Simulation summary

Calculations on FE KNbO3 (tetragonal, P4mm, (001) orientation) between the Rh-terminated faces of two RhAl(001) electrodes shorted together (N = 16 cation planes, terminations NbO2 (bottom) and KO (top), RhAl electrodes, CsCl structure, in-plane lattice set by the film, sharp interfaces, single domain, P toward the top interface) with LDA on r²SCAN+rVV10 geometries (remark: the same calculation in HSE06 missed its lab check; the electrode is strained by up to 5.6%; sensitive to the k-mesh; carriers spilled into the film in r2SCAN+rVV10, so barriers and fields reflect a pinned band edge, not the interface) yield an electron barrier Φe at the interface with negative bound polarization charge of -0.11 eV, an n-type Schottky barrier with polarisation pointing towards the interface of -0.26 eV, an EF − EV at the interface that the polarisation points away from of 1.63 eV and a Schottky barrier for holes ΦBp (P toward the contact) of 1.78 eV. With HSE06, we obtain for As on N's site next to Fe on Ga's site in wurtzite GaN (P63mc) (charge +2, spin 5/2, about Cs symmetry, nucleus: Ga with 3 N at 1.89 to 1.90 Å and 1 As at 2.42 Å, 4.0 Å from the atom with the most spin, mean of 2 alike) (remark: a state with opposed spins is lower; not HSE06's ground state; the isotropic part lacks core polarization) a Fermi contact term for ⁶⁹Ga of -16.5 MHz and an anisotropic part (A∥ − a_iso)/2 of the ⁶⁹Ga hyperfine interaction of 3.74 MHz. With RPBE//r²SCAN+rVV10, we obtain for the removal of one surface atom as H2O(g) on initially bare rutile SnO2(110), after adsorbing 7.0 HF per nm² (1.29 nm² cell) (remark: not checked against measurements; an upper bound; sensitive to the slab's thickness) a lowest-energy removal cost among the sites examined, any ligands taken off the surface of 0.39 eV. With ωB97M-V/SMD//B3LYP-D4 with no outer waters, we obtain for the neutral complex [Co(C2O4)(OH)(H2O)3] in water (octahedral, singlet, ligand bound by 2 carboxyl O; ligand, in any protonation state: oxalate) a Wiberg bond order, Co–carboxyl O (minimum) of 0.42, a maximum Co–O(carboxyl) Wiberg bond index (WBI) of 0.43, a bond order between cobalt and coordinated OH⁻ from Wiberg analysis of 0.58, a lowest Co–O(H2O) WBI of 0.23 and a max. WBI(Co–OH2) of 0.28. Calculations on an O atom (neighbours Ga at 1.85 Å (which has 5 O), In at 2.16 Å (6 O), In at 2.23 Å (6 O)) in a-In–Ga–Zn–O with cation ratio In:Ga:Zn = 3:2:1 (pristine structure from quench run 3, 1 eV line broadening, absolute energy scale set by the measured peak of ZnO) with r²SCAN with a full core hole (remark: not checked against measurements; a learned potential made the glass) yield a σ_peak (O K-edge absorption, 1st of 5 peaks) of 0.75 Mb, a cross section at the 2nd of 5 maxima in the O K-edge NEXAFS of 0.88 Mb, an oxygen K-edge X-ray absorption cross section at peak 3 of 5 of 0.83 Mb, an O K-edge NEXAFS peak height (absolute cross section, 4th of 5 peaks) of 0.61 Mb and an O K-edge NEXAFS peak height (absolute cross section, 5th of 5 peaks) of 0.39 Mb. Calculations on the removal of one surface atom as CO(g) on diamond(111), with one H on each top C atom, after adsorbing 18.3 O per nm² (0.88 nm² cell) with RPBE//r²SCAN+rVV10 (remark: not checked against measurements; an upper bound) yield a lowest-energy removal cost among the sites examined, any ligands taken off the surface of 4.68 eV. With LAK on r²SCAN geometries, we obtain for a hydroxyl's H at interstitial H (charge -1; with two electrons trapped on metals) in amorphous indium-zinc oxide (1:2 In:Zn) (remark: such values missed their lab check, which had only other elements; a learned potential made the glass; most sites may ionize in a larger cell; most sites include a lasting rearrangement of the glass; most sites are probably less stable than at charge +1) a mean magnitude of the ²H quadrupolar coupling constant C_Q over the 8 sites whose O is bonded to 1 In and 2 Zn of 0.251 MHz, a size of the quadrupole coupling C_Q of ²H, mean over the 3 sites where its O is bonded to 2 Zn of 0.250 MHz and a size of the quadrupole coupling C_Q of ²H, mean over the 7 sites where its O is bonded to 3 Zn of 0.261 MHz. Calculations on a freestanding HfO2 membrane with (101) faces and 5 cation layers, derived from the tetragonal P42/nmc polymorph (Miller indices referred to a 3.6 × 3.6 × 5.2 Å cell, 5 H2O adsorbed per 45 Å² surface cell on each side) with PBEsol on r²SCAN+rVV10 geometries (remark: the same calculation in r2SCAN+rVV10 missed its lab check; the bare film is only metastable; it may have no barrier to the lower form; only metastable) yield an adsorption energy per H2O relative to the bare film (negative if favorable) of -1.043 eV. Calculations on e⁻ + Pt(NH2)(acetylacetonate) → Pt(NH2)⁺ + acetylacetonate + 2 e⁻ in the gas phase (acac: acetylacetonato) with PBE0-D3(BJ)//ωB97X-D3(BJ) (remark: not checked against measurements) yield an Eth (thermochemical, 0 K) of 11.91 eV. Calculations on a vacancy of O next to interstitial H in α-quartz SiO2 (P3221) (net spin 0 μB at charge +1 and 1 μB at charge 0) with HSE06 (remark: one charge is never the lowest (negative U); one vibration describes it poorly; from an extrapolated curve; such barriers missed their lab check, and real ones can be far lower) yield a classical e⁻ capture barrier (CCD curve crossing, q_initial = +1) of 0.11 eV and a Marcus electron-capture barrier, q = +1 of 0.03 eV. With r²SCAN, we obtain for the Ti–C complex (TiHf–CO) in hafnium zirconate (No. 7) (ferroelectric orthorhombic phase with alternating (001) planes of Hf and Zr, q = -2, at the O site neighboring 2 Hf at 2.12–2.24 Å and 2 Zr at 2.15–2.26 Å) (remark: such values missed their lab check) an O 1s BE(defective) − BE(pristine), initial state only, single atom, higher-valued of 2 kinds of site at 3.3 Å from the defect centre of -0.35 eV, an initial-state O 1s ΔBE referenced to the defect-free host (1 atom, distance to defect center 3.4 Å, algebraic minimum over 2 nonequivalent sites at that distance) of -0.35 eV, an O 1s BE(defective) − BE(pristine), initial state only, single atom, higher-valued of 2 kinds of site at 3.4 Å from the defect centre of -0.28 eV, an initial-state O 1s core-level shift ΔEB with respect to the perfect crystal for the atom at 3.6 Å from the defect centre of -0.33 eV and an initial-state O 1s core-level shift ΔEB with respect to the perfect crystal for the atom at 4.9 Å from the defect centre of -0.38 eV. Calculations on an O atom (bonded to 3 Ga; 2.37 Å from the defect) at interstitial H (charge -1; as H on metal; nearest metals Ga at 1.5 Å, Ga at 2.7 Å, Ga at 2.8 Å, Ga at 2.9 Å and Ga at 3.1 Å) in amorphous indium-gallium oxide (1:5 In:Ga) with LAK on r²SCAN geometries (remark: such values missed their lab check; a learned potential made the glass; usually not the lowest form at this charge) yield a ¹⁷O C_Q of 4.99 MHz. Calculations on a C interstitial (C_i) in N5Ta4 (No. 87) (lowest-energy site, C coordinated by 1 N, host N displaced off-lattice, C referenced to CH4 with H2 as by-product) with r²SCAN (remark: not checked against measurements) yield an energy of solution ΔE_sol (ZPE not included) of 4.36 eV and a zero-point-corrected energy of solution ΔE_sol of 3.84 eV. With r²SCAN, we obtain for an isolated 3.04 nm thick (112) slab of tantalum monophosphide (No. 109) (28-atomic-layer slab, asymmetrically terminated, topmost layer Ta, 300 K, J ∥ [11-1]) (remark: not checked against measurements; magnetic here, unlike the bulk, perhaps spuriously; functionals differ widely on its moments) a conductance per unit width in the ballistic limit of 4.25 G₀/nm, a Sharvin conductance per unit cross section GSh/A of 0.108 ×10¹⁵ S/m², a conductance per unit cross section relative to bulk in the ballistic limit of 3.52, an electrical conductivity normalized to the bulk value for the same constant relaxation time of 1.87 and a relative contribution of the majority spin channel to the total ballistic conductance of 50 %. With DD-PBE0 on HSE06 geometries, we obtain for F on O's site next to Zn on Ga's site in beta-Ga2O3 (C2/m) (charge +1, spin 1/2, on the Ga site with 4 O at a mean 1.84 Å and the O site with 3 Ga at a mean 1.91 Å, about C1 symmetry) a net spin magnetization summed over all F sites of 0.00 electrons, a net spin magnetization summed over all Ga sites of -0.02 electrons, a net spin magnetization summed over all O sites of 1.02 electrons and a net spin magnetization summed over all Zn sites of 0.00 electrons. With RPBE on rescaled rev-vdW-DF2 geometries, we obtain for substitutional Ir at a top-layer Al site of the Al-terminated Al3Ta(110) surface (remark: the same calculation in rev-vdW-DF2 missed its lab check on pure metals) a substitutional energy of Ir at the Al site (μ_Ir and μ_Al from the pure solids) of 0.00 eV and a segregation energy ΔE_seg referenced to a like site 5.3 Å beneath the surface (negative values favour this site) of 0.22 eV. With rev-vdW-DF2, we obtain for the surface dissociation step HfHNF* + * → HfNF* + H* on Hf/N-terminated HfN(100) (remark: this method missed its lab check) an ETS − EIS, with the adsorbed reactant as initial state of 1.04 eV. With RPBE on rescaled r²SCAN geometries, we obtain for an isolated 0.62 nm thick (110) slab of cobalt monosilicide (No. 198) (12 atomic layers, Si-terminated on both faces and cut 0.58 Å above the next Co/Si layer, ordered F adlayer of 3.7 atoms/nm² on the top face, 300 K, current along [1-10]) (remark: not checked against measurements; functionals differ widely on its moments) a ballistic conductance per width G/W at -0.2 eV relative to the Fermi level of 2.03 G₀/nm, a ballistic conductance per width G/W at -0.1 eV relative to the Fermi level of 2.14 G₀/nm, a ballistic conductance per width G/W at +0.1 eV relative to the Fermi level of 1.91 G₀/nm and a ballistic conductance per width G/W at +0.2 eV relative to the Fermi level of 2.41 G₀/nm. Calculations on a metal with a share of the trapped electrons at interstitial H (charge -1; with two electrons trapped on metals) in amorphous indium-zinc oxide (5:1 In:Zn) with HSE06 on r²SCAN geometries (remark: such values missed their lab check, which had only other elements; a learned potential made the glass; most sites may ionize in a larger cell; some sites aren't minima in HSE06; most sites include a lasting rearrangement of the glass; most sites are probably less stable than at charge +1) yield a site-averaged magnitude of C_Q for ¹¹⁵In (44 sites with In in that position) of 270 MHz, a ¹¹⁵In C_Q magnitude (min. of 44 In sites) of 89 MHz, a ¹¹⁵In C_Q magnitude (max. of 44 In sites) of 449 MHz, a standard deviation (1σ) of the magnitude of the ¹¹⁵In quadrupolar coupling constant C_Q over 44 In sites of 96 MHz, a 13-site mean of the magnitude of C_Q = eQV_zz/h for In-115 bound to 3 O of 361 MHz and a 17-site mean of the magnitude of C_Q = eQV_zz/h for In-115 bound to 4 O of 216 MHz. Calculations on a C atom (bonded to H and 2 C; one of 5 alike) of intact adsorbed benzaldehyde on TiN(111), with a full layer of O in the places of the next N, and H on one O in three (coverage 1.08 per nm²) with r²SCAN ΔSCF on r²SCAN+rVV10 geometries (remark: not checked against measurements; an idealized termination; a bond of the surface opens) yield a core-level C 1s binding-energy shift (relative to C bonded to H and 2 C in gaseous benzaldehyde, a mean over 5 such atoms, after adding the adsorbate-free surface's work function) of -2.82 eV, an initial-state part of the C 1s shift (relative to C bonded to H and 2 C in gaseous benzaldehyde, a mean over 5 such atoms, after adding the adsorbate-free surface's work function) of -1.08 eV and a final-state (screening) part of the C 1s shift (relative to C bonded to H and 2 C in gaseous benzaldehyde, a mean over 5 such atoms, after adding the adsorbate-free surface's work function) of -1.74 eV. With HSE06, we obtain for N on O's site next to N on O's site in InGaZnO4 (P2/m) (Ga and Zn ordered in rows, charge +1, spin 1/2, on the O site with 2 Ga and 2 Zn at a mean 1.99 Å and the O site with 2 Ga and 2 Zn at a mean 1.99 Å, about C2h symmetry, nucleus: Ga with 3 O at 1.80 to 1.87 Å and 1 N at 1.85 Å, 1.85 Å from the atom with the most spin, mean of 2 alike) a nuclear quadrupole coupling constant (NQCC) of gallium-69 of -22.2 MHz, a η of 0.47, a net unpaired spin inside the atomic Voronoi polyhedron of 0.003 electrons, a PAW-sphere s spin population of the atom of -0.003 electrons, a p-orbital spin population in the atom's PAW sphere of -0.003 electrons and a d-orbital spin population in the atom's PAW sphere of 0.005 electrons. Calculations on Re diffusion along the coincidence interface of Rh(111) with Ti-terminated TiN(111) (matched at 16:13 surface cells, rotated by 13.9°, TiN strained by -0.4% and -0.4%) with r²SCAN (remark: this method missed its lab check; an idealized interface; metastable, as the host can rebuild around the defect; not relaxed in its magnetic state) yield a migration energy of the substitutional rhenium–rhodium vacancy complex along [-101] of 2.68 eV and a migration energy of the substitutional rhenium–rhodium vacancy complex along [1-21] of 2.68 eV. With rev-vdW-DF2, we obtain for a single O adatom on monolayer MoTe2 (remark: not checked against measurements) an E_ads (vs. isolated atom, negative = bound) of -3.055 eV. Calculations on H adatom on Mo(321) precovered with 7.2 Br atoms per nm² (lateral cell area: 1.11 nm²) with optB88-vdW//rev-vdW-DF2 (remark: the same calculation in rev-vdW-DF2 missed its lab check on clean surfaces) yield an energy of formation from H2(g) of -0.71 eV and an adsorption energy relative to that on the clean surface (positive = destabilized) of 0.04 eV. Calculations on the aqueous cleavage of the Ge-Ge bond of GeH(GeH3)(OH)-GeH3 (a cluster model of germanium) by HF with H3O⁺ (3 further explicit waters, etchant at 1 mol/L, its parts already together, associative path) with ωB97M-V/C-PCM//B3LYP-D4 (remark: this method missed its lab check; ωB97M-V's barriers for Ge and SiGe are far above those from measured etch rates) yield a ΔG‡(25 °C, largest rise from reactants or any earlier minimum) of 169.4 kJ/mol and a log10 of the per-bond transition state theory rate in s⁻¹ at 25 °C with 1 M preformed etchant complex of -16.9. Calculations on Cl on As's site in zinc-blende GaAs (F-43m) (net spin 1 μB at charge +1 and 0 μB at charge 0) with HSE06 (remark: one charge is never the lowest (negative U)) yield a (+/0) donor level above the valence band of 0.90 eV and a (+/0) donor level below the conduction band of 0.45 eV. Calculations on the gas-phase dissociative ionization e⁻ + SbH2(NHtBu) → SbH(NHtBu) + H⁺ + 2 e⁻ with PBE0-D3(BJ)//ωB97X-D3(BJ) (remark: not checked against measurements) yield an Eth (thermochemical, 0 K) of 16.19 eV. With PBE0-D4//rev-vdW-DF2, we obtain for solid Sc(C12H19N2)(C5H5)2 (C12H19N2 has SMILES CC(C)N=C([N-]C(C)C)C1=CC=CC1) (molecular crystal, SG P21/c, 4 f.u./primitive cell, hypothetical packing modeled on the Y analog) (remark: the same calculation in rev-vdW-DF2 missed its lab check on differences between like compounds) a static-lattice sublimation energy of 115.5 kJ/mol, a ΔH_subl at 298 K (est., static energy less 2RT) of 110.5 kJ/mol and a change in D4 dispersion energy on sublimation (static, gas minus crystal) of 129.5 kJ/mol. Calculations on the surface dissociation step SiHF* + * → SiH* + F* on Si/Ti-terminated Ti5Si3(0001) with harmonic transition-state theory on r²SCAN+rVV10//rev-vdW-DF2 (remark: the same calculation in rev-vdW-DF2 missed its lab check on barriers; run without spin, with rev-vdW-DF2's change with spin added; the program warned about an electronic state; the barrier may be too low, as DFT didn't follow the whole path) yield a log₁₀ of the forward rate constant kf (s⁻¹) at 200 °C of 10.6, a log₁₀ of the forward rate constant kf (s⁻¹) at 300 °C of 11.0, a log₁₀ of the forward rate constant kf (s⁻¹) at 400 °C of 11.3 and a 300 °C reverse rate constant per site at unit coverages, log10(k/s⁻¹) of 2.0. Calculations on the F–As complex (FC–AsSi) in 4H-carborundum (4H polytype, charge +1, spin 1/2, on the hexagonal site of Si and the quasi-cubic site of C, about C1 symmetry, nucleus: As with 3 C at 1.96 to 2.00 Å, part of the defect, 3.16 Å from the atom with the most spin) with DD-PBE0 on HSE06 geometries (remark: the isotropic part lacks core polarization) yield a ⁷⁵As isotropic hyperfine coupling constant a_iso of 815 MHz and a b(⁷⁵As) (anisotropic hf term, A∥ = a + 2b) of 21.7 MHz. With ωB97X-D3(BJ), we obtain for gaseous RhH(CH2CHCH2)(SiH3)(CO)2 a dipole moment μ of 2.98 D. Calculations on the reaction Al(C2H5)2(EtCp)* → Al(C2H5)(EtCp)* + C2H5* on Al-terminated NiAl(100) with rev-vdW-DF2 yield an Al-C bond length in the transition state (breaking bond) of 3.56 Å, an imaginary frequency of the transition state (magnitude, rigid slab) of 91 cm⁻¹ and a ZPE correction to the forward barrier of -0.04 eV.